First-principles data

* trigonal ordered Ta0.5Nb0.5N (P321): DFT-PBEsol formation energy -1.35 eV per atom
* tetragonal Cu2AgPt (P4/mmm): DFT-PBEsol formation energy -0.05 eV per atom
* hexagonal FeMnNi2 (P-6m2), 4 + 4 superlattice: SevenNet-l3i5 (machine-learned potential) formation energy 0.01 eV per atom
* hexagonal ordered Fe2SbTe0.5Se0.5 (P-6m2), 2 + 2 superlattice: MACE-MPA-0 (machine-learned potential) formation energy 0.03 eV per atom
* trigonal SnVSe4 (P-3m1): DFT-PBE (remark: doubtful: it includes the strain energy of another functional's geometry) formation energy -0.41 eV per atom
* rhombohedral ordered Ga0.5Al0.5As0.5Sb0.5 (R3m): DFT-PBEsol formation energy -0.23 eV per atom
* SnPbSeS (P4/mmm): SevenNet-l3i5 (machine-learned potential) formation energy -0.48 eV per atom
* Fe2CoNiB4 (Pm), 1 + 1 superlattice: DFT (LDA) (remark: doubtful: it includes the strain energy of another functional's geometry) formation energy -0.48 eV per atom
* trigonal ordered Hg0.5Mg0.25Zn0.25S (P3m1), 1 + 1 superlattice: DFT-PBEsol formation energy -0.62 eV per atom
* trigonal gadolinium scandium oxide (P3m1), 3 + 3 superlattice: DFT-PBE formation energy -3.36 eV per atom
* ZrN (P63/mmc): DFT-PBE formation energy -1.71 eV per atom [measured: ZrN (Fm-3m): formation enthalpy -365.5 kJ/mol (298 K)]
* tetragonal PbGeSn2S2Se2 (P4/mmm), 2 + 2 superlattice: DFT-PBE formation energy -0.35 eV per atom